{"compound": "cadmium metaphosphate", "space_group": "#61", "method": "r²SCAN shifted to the HSE06 gap", "refractive index at 589 nm (along a)": 1.64, "refractive index at 589 nm (along b)": 1.65, "refractive index at 589 nm (along c)": 1.63}